First-principles data

r²SCAN+rVV10 predicts that Ag3AuS2 in R-3m (no spin) has a mass per unit volume of 5.81 g/cm^3 and a crystal binding energy relative to isolated atoms of 3.21 eV per atom. When Ag3AuS2 (uytenbogaardtite, R-3c) is measured, the density is 8.45 g/cm³ (calculated from cell, X-ray).
r2SCAN meta-GGA gives ThNi2B2 in C2/c (no spin) a mass per unit volume of 9.59 g/cm^3, a crystal binding energy relative to isolated atoms of 6.05 eV per atom and a Fermi-level density of states of 0.516 per eV per atom.
r2SCAN meta-GGA gives Sc4PS3 in Pm-3m a mass per unit volume of 3.55 g/cm^3, a formation energy with respect to competing phases of 4 meV per atom and a Fermi-level density of states of 0.45 per eV per atom.
r2SCAN meta-GGA gives Y2Ni2Ga7Ge in Amm2 a mass per unit volume of 7.01 g/cm^3, a formation energy with respect to competing phases of 26 meV per atom, a crystal binding energy relative to isolated atoms of 3.98 eV per atom and a Fermi-level density of states of 0.25 per eV per atom.
OFR2 predicts that C15 HfCr2 has a mass per unit volume of 10.82 g/cm^3 and a Fermi-level density of states of 0.53 per eV per atom. In experiments on HfCr2 (C14, P63/mmc), the density is 10.2 g/cm³.
r2SCAN meta-GGA gives CsVN2 in Fd-3m a mass per unit volume of 4.89 g/cm^3, a formation energy with respect to competing phases of -198 meV per atom and a crystal binding energy relative to isolated atoms of 4.69 eV per atom.
r²SCAN+U gives double perovskite Ba2CoReO6 a mass per unit volume of 7.71 g/cm^3 and a formation energy with respect to competing phases of 12 meV per atom.
r2SCAN meta-GGA gives TiV3 in P4/nmm a mass per unit volume of 5.66 g/cm^3, a crystal binding energy relative to isolated atoms of 4.66 eV per atom and a Fermi-level density of states of 1.22 per eV per atom.
r2SCAN meta-GGA gives CaAg2SnS4 in P-42m a mass per unit volume of 4.05 g/cm^3, a formation energy with respect to competing phases of 72 meV per atom and a crystal binding energy relative to isolated atoms of 3.65 eV per atom.
r2SCAN meta-GGA predicts that double perovskite Ba2YNbO6 has a mass per unit volume of 6.06 g/cm^3, a formation energy with respect to competing phases of -68 meV per atom and a crystal binding energy relative to isolated atoms of 6.56 eV per atom. Measurements on it find a density of 6.11 g/cm³.
r2SCAN meta-GGA gives Ba2AuIn3 in Cm a mass per unit volume of 7.26 g/cm^3, a formation energy with respect to competing phases of 40 meV per atom, a crystal binding energy relative to isolated atoms of 3.10 eV per atom and a Fermi-level density of states of 0.64 per eV per atom.
r2SCAN meta-GGA gives MnNi6Al in P4/mmm a mass per unit volume of 8.14 g/cm^3, a formation energy with respect to competing phases of 8 meV per atom, a crystal binding energy relative to isolated atoms of 4.65 eV per atom and a Fermi-level density of states of 0.49 per eV per atom.
r2SCAN meta-GGA predicts that anti-Ruddlesden-Popper Ba4Sb2O in I4/mmm has a mass per unit volume of 5.26 g/cm^3, a formation energy with respect to competing phases of -56 meV per atom and a crystal binding energy relative to isolated atoms of 4.08 eV per atom.
r2SCAN meta-GGA predicts that GdYAl in Pnma has a mass per unit volume of 5.61 g/cm^3, a formation energy with respect to competing phases of 11 meV per atom, a crystal binding energy relative to isolated atoms of 4.24 eV per atom and a Fermi-level density of states of 0.49 per eV per atom.
r²SCAN+rVV10 predicts that Hg3CdTe4 in P-43m has a mass per unit volume of 7.32 g/cm^3, a formation energy with respect to competing phases of 4 meV per atom and a crystal binding energy relative to isolated atoms of 1.94 eV per atom.
r2SCAN meta-GGA predicts that tetragonal LaVO4 in I41/amd has a mass per unit volume of 4.62 g/cm^3, a formation energy with respect to competing phases of -172 meV per atom and a crystal binding energy relative to isolated atoms of 6.61 eV per atom.
rev-vdW-DF2 predicts that SiBr2Cl2 in C2/c has a mass per unit volume of 2.78 g/cm^3 and a formation energy with respect to competing phases of 9 meV per atom.
r2SCAN meta-GGA gives pyrochlore Y2Ru2O7 a mass per unit volume of 6.25 g/cm^3, a formation energy with respect to competing phases of -19 meV per atom and a crystal binding energy relative to isolated atoms of 6.16 eV per atom.
r2SCAN meta-GGA gives Fe7Al3 in R-3m a mass per unit volume of 6.41 g/cm^3, a formation energy with respect to competing phases of 72 meV per atom, a crystal binding energy relative to isolated atoms of 4.48 eV per atom and a Fermi-level density of states of 0.99 per eV per atom.
revTPSS predicts that FeAl in P4/mmm has a mass per unit volume of 5.90 g/cm^3 and a Fermi-level density of states of 0.74 per eV per atom. Experiment gives FeAl (Pm-3m) a density of 5.56 g/cm³.
r2SCAN meta-GGA predicts that CaAuBi in F-43m has a mass per unit volume of 9.00 g/cm^3, a formation energy with respect to competing phases of -101 meV per atom, a crystal binding energy relative to isolated atoms of 3.40 eV per atom and a Fermi-level density of states of 0.09 per eV per atom.
r2SCAN meta-GGA gives YHfNi in P4/nmm a mass per unit volume of 8.40 g/cm^3, a formation energy with respect to competing phases of 18 meV per atom, a crystal binding energy relative to isolated atoms of 5.36 eV per atom and a Fermi-level density of states of 0.97 per eV per atom.
r²SCAN+U gives GeV3O9 in P4/ncc a mass per unit volume of 3.37 g/cm^3 and a formation energy with respect to competing phases of 35 meV per atom.
r²SCAN+rVV10 predicts that rock-salt HoSe in Fm-3m has a mass per unit volume of 8.80 g/cm^3 and a Fermi-level density of states of 0.461 per eV per atom.
r²SCAN+rVV10 predicts that Cu2SiS3 in Cmc21 has a mass per unit volume of 4.03 g/cm^3, a formation energy with respect to competing phases of 6 meV per atom and a crystal binding energy relative to isolated atoms of 4.27 eV per atom. When it is measured, the density is 3.81 g/cm³ (high-temperature form).
optB86b-vdW predicts that TbThC in R3m has a mass per unit volume of 9.55 g/cm^3, a formation energy with respect to competing phases of 21 meV per atom and a Fermi-level density of states of 1.07 per eV per atom.
r²SCAN+U predicts that Y2W2O7 in C2/m has a mass per unit volume of 7.98 g/cm^3 and a formation energy with respect to competing phases of 52 meV per atom.
r²SCAN+U gives NaDyTi2O6 in Imm2 a mass per unit volume of 5.67 g/cm^3 and a formation energy with respect to competing phases of 53 meV per atom.
r2SCAN meta-GGA gives Ag2CuAsSe4 in I-42m a mass per unit volume of 5.72 g/cm^3, a formation energy with respect to competing phases of 52 meV per atom and a crystal binding energy relative to isolated atoms of 2.93 eV per atom.
r²SCAN+U predicts that Fe4Ti2O9 in P1 has a mass per unit volume of 4.90 g/cm^3 and a formation energy with respect to competing phases of 7 meV per atom.
r2SCAN meta-GGA gives VCoIr in P21/m a mass per unit volume of 13.05 g/cm^3, a formation energy with respect to competing phases of 130 meV per atom, a crystal binding energy relative to isolated atoms of 5.78 eV per atom and a Fermi-level density of states of 0.86 per eV per atom.
r²SCAN+rVV10 gives RbZnBi in P63/mmc a mass per unit volume of 5.67 g/cm^3, a formation energy with respect to competing phases of -31 meV per atom, a crystal binding energy relative to isolated atoms of 2.05 eV per atom and a Fermi-level density of states of 0.02 per eV per atom.